DFT results

compound  system  method  remark  result
amorphous mixed oxide of indium, gallium and zinc in the atomic proportions 5:1:6  O atom (bonded to 1 In, 1 Ga and 2 Zn; 2.74 Å from the defect) at an O vacancy (charge 0; the missing O was bonded to 2 In and 2 Zn; nearest metals Zn at 1.7 Å, In at 1.8 Å, In at 2.0 Å, Zn at 2.4 Å and Zn at 3.1 Å)  r2SCAN  not checked against measurements; a learned potential made the glass; with the core hole its sign may differ  initial-state oxygen 1s core-electron binding energy minus its mean value in the film without defects 0.39 eV; initial-state O 1s core-level binding energy shift relative to the same atom in the defect-free structure 0.00 eV
chlorinated monoclinic HfO2(-111), with 9.2 Cl per nm²  reaction Hf* + 4 Cl* + 2 HBr(g) → Hf vacancy + HfCl2Br2(g) + 2 HCl(g) at a top Hf atom (originally bonded to 4 O and 3 Cl), 1.31 nm² cell  ωB97M-V//r2SCAN+rVV10  r2SCAN+rVV10 missed its lab check on which materials etch; includes the strain of a crowded layer; may include a rearrangement of the surface  overall reaction energy, normalized per atom removed 1.78 eV
4H-silicon carbide  silicon–carbon divacancy (VSi–VC), 4H polytype, charge 0, spin 1, on the hexagonal site of Si and the quasi-cubic site of C, about Cs symmetry, nucleus: Si with 4 C at 1.83 to 1.90 Å, 1.83 Å from the atom with the most spin  r2SCAN on HSE06 geometries  the ground state is unsure; the isotropic part lacks core polarization  ²⁹Si isotropic hyperfine coupling constant 11.0 MHz; anisotropic part b of the silicon-29 hyperfine interaction (where A∥ = a + 2b) -0.48 MHz
HfS2 monolayer on a polar CuInP2S6 monolayer  √3×√3 supercell stacked on 1×1 with a 30° rotation, lattice mismatch taken up by the polar layer, whose dipole points towards the HfS2 on its side with Cu  rev-vdW-DF2  not checked against measurements  interlayer binding energy per unit area 18.94 meV/Å²; van der Waals gap (distance between facing atomic planes) 3.020 Å; change in electrostatic potential from the vacuum below to the vacuum above 0.448 V
HfCl4 adsorbed on bare InAs(110)  coverage 0.64 per nm², intact  r2SCAN+rVV10  -  net QTAIM charge of the adsorbate -0.27 e; vacuum level shift ΔE_vac due to adsorption 0.47 eV
gallium nitride  substitutional Ru impurity at the Ga site (RuGa), spin state with total moment 0 μB for defect charge +1 and 1 μB for defect charge 0  r2SCAN + one-dimensional multiphonon theory with HSE06 coupling  other routes probably dominate; such values missed their lab check badly, and real capture can be far faster  σn(T = 300 K) for direct multiphonon capture of an electron at a defect of charge +1 3.2e-16 cm²; direct NMP hole capture cross section, 300 K, charge state 0 3.6e-22 cm²
bare Mo(110)  reaction MoOCl4 → MoOCl3* + Cl* at a full inhibitor layer of pyridine (bound by pyridine → C5H4N* + ½ H2; 4.6 per nm²), 1.54 nm² cell, gas at 10 Pa  transition-state theory on optB88-vdW//r2SCAN+rVV10  not checked against measurements; a higher saddle may lie on the way; each molecule is taken to wait as the bound ion; from a constrained structure, not a true saddle; the top may be a constrained point on the way into the layer; with estimated vibrations  log10 of the backward rate constant (s⁻¹) at 400 °C -1.1
bare amorphous InGaZnO4  C atom (bonded to 3 H and In; C-In 2.18 Å) of intact adsorbed (3-dimethylaminopropyl)dimethylindium, coverage 0.86 per nm²  r2SCAN ΔSCF on r2SCAN+rVV10 geometries  its lab check passed, but had no case like this; one small patch, and a learned potential made the glass; partly dissociated, with a bond stretched by over 18%; at best metastable, as a reacted form is lower  C 1s core ionization energy (relative to the vacuum level of the surface with no adsorbate, calibrated using one experimental peak) 290.27 eV